Simulation summary

Within HSE06+D3, Sr2TeI2 in R-3m is found to have an average volume per atom of 42.9 Å^3/atom.
Within rVV10, SbS2H in No. 160 is found to have an average volume per atom of 17.1 Å^3/atom.
ordered Cs0.75Na0.25O2 in No. 12 was studied in r2SCAN, where its bulk modulus B_0 equals 25 GPa.
LaAlSe2 (lanthanum aluminum selenide) in No. 8 was studied in evGW0@r²SCAN, where its strong-absorption onset (α = 10 μm⁻¹) equals 2.625 eV, its optical reflectivity at a wavelength of 589 nm equals 30.75 %, its refractive index n (λ = 589 nm) equals 3.489, its absorption index k at 589 nm equals 0.025, its refractive index n (λ = 193 nm) equals 2.651 and its absorption index k at 193 nm equals 2.050.
ordered RbAuSe0.5S2.5 in No. 5 was studied in PBEsol, where its heat of formation equals -0.46 eV atom⁻¹.
Within r2SCAN, Sn2GeN in No. 194 is found to have a DOS within ~0.2 eV of E_F of 0.356 states/eV per atom.
CaBi2S4 in R-3m was studied in r²SCAN+D3(BJ), where its c13 equals 20.97 GPa, its c33 equals 43.27 GPa, its c44 equals 19.67 GPa and its VRH Poisson's ratio equals 0.246.
Hf2IrPtCu2Al2 in No. 115 was studied in PET-OMat-S (machine-learned potential), where its bulk modulus B_0 equals 167 GPa.
the Sr-Au-Bi compound Sr2Au2Bi in No. 71 was studied in HSE06 (remark: doubtful), where its relative energy vs. the Cmmm polymorph equals 53.54 meV per atom.
ordered AlP0.125As0.625Sb0.25 in No. 160 was studied in WC (remark: doubtful: it includes the strain energy of another functional's geometry), where its heat of formation equals -0.37 eV atom⁻¹.
Within rVV10, Ti2SSe3 in P2/m is found to have an energy relative to the ordered Pmm2 structure of -7.138 meV per atom.
ordered Ga0.5Al0.5Sb0.625As0.375 in No. 156 (-2.25% biaxial strain in (11-20), no Poisson relaxation) was studied in PET-MAD-S 1.6+D3(BJ) (machine-learned potential), where its strain-induced change in total energy equals 12.52 meV per atom and its avg. in-plane stress (+ = tension) equals -3.554 GPa.